r2SCAN predicts that the neutral point defect Vac_{Al} (site 3 of 3) in D023 zirconium trialuminide (#139) (40-atom simulation cell) has an average outward displacement of the defect's nearest neighbors of -0.008 angstrom and a maximum host-atom displacement of 0.052 angstrom.

PBEsol gives Zr2TaC3 (I4/mmm) a density of states within about 0.2 eV of the Fermi energy of 0.241 states/eV per atom.

PBE gives a (110) slab of niobium(II) oxide (thickness ≈ 8 Å) a density of states within about 0.2 eV of the Fermi energy of 0.714 states/eV per atom.

r2SCAN gives a trigonal barium silicide(112̄0) slab (slab thickness = 10.1 Å) (remark: doubtful: it includes the strain energy of another functional's geometry) a surface formation energy of 0.38 J m⁻².

r2SCAN+rVV10 predicts that the neutral point defect Vac_{Se} in KFeSe₂ (#5) (32-atom simulation cell, with respect to the elemental phases) (remark: doubtful: it includes the strain energy of another functional's geometry) has a ΔEf of 2.11 eV.

r2SCAN+D3(BJ)-ATM predicts that the neutral point defect Vac_{S} in TaMoS₂Se₂ (#187) (24-atom simulation cell) has a density of states within about 0.4 eV of the Fermi energy of 0.191 states/eV per atom.

PBE predicts that the point defect B_{Si} (site 3 of 3) in Ge₅Si₃ (#156) (site fraction 1/12) has a ΔE_sub of 0.96 eV.

LDA gives a sheet of GaS (P-6m2) (4 layers) an EA of 4.03 eV.

In the lab, bulk LuPO4 (I41/amd) shows a band gap of 8.3 eV. PBE+D3 predicts that the (110) surface of zircon-type LuPO4 (I41/amd) (4.8 Å film) has a calculated band-gap energy of 4.36 eV.

PBE gives a sodium yttrium chloride(112̄0) slab (#148) (slab thickness = 7.0 Å) an EA of 2.48 eV.

PBE predicts that CoTc3 (Pm-3m) has a bulk modulus of 292 GPa.

PBEsol predicts that Rb₂K₃Cl₅ (#12) has a V/N of 27.3 A^3/atom.